Mo4S3Se4Te [#8], -0.8% uniaxial strain along [010] by r2SCAN+D3(BJ) → longest Se bond length in the first coordination shell 2.534 Å, average lateral strain 0.155 %
Hg2MgZn3Se6 [#1], P1 order with 50% unlike pairs by DFT (PBEsol) → calculated bandgap 0.49 eV
Sr2ZrPbO6 [P4/mmm] by DFT (PBEsol) (remark: without LO-TO splitting) → highest-frequency Γ mode without LO–TO splitting 749 cm^-1
LuDyFe4 [#216], +1.2% biaxial strain in the (001) plane by SCAN → magnetic moment per atom 0.45 Bohr magnetons per atom